{"formula": "tetragonal Zr₂GeSiO₈", "sg": "I4̄", "xc": "DFT (PBEsol)", "lattice constant a [Å]": 4.805, "lattice constant c [Å]": 10.50}
{"formula": "body-centered cubic Au", "xc": "DFT (PBEsol)", "lattice constant a [Å]": 3.241}